DFT results

When the surface reaction PH(ads) → H(ads) + P(ads) on Rh(111) is calculated with r2SCAN+rVV10//rev-vdW-DF2 (remark: the same calculation in rev-vdW-DF2 missed its lab check; the saddle is mainly another motion than the bond's breaking; the slab's lower magnetic state isn't used), the activation barrier from the adsorbed reactant is 0.37 eV.